Computed values

Within r²SCAN, francium arsenide (Fr3As) (#194) (remark: doubtful: the average over energy may be far from the value at the Fermi level itself, and can even change the other way) is found to have a density of states within about 0.4 eV of the Fermi level of 0.730 states/eV per atom. Mo substituting for V (8-fold site) in V5CAs3 (P63/mcm) (1 in 20) was studied in BEEF-vdW, where its density of states within about 0.4 eV of the Fermi level equals 0.897 states/eV per atom.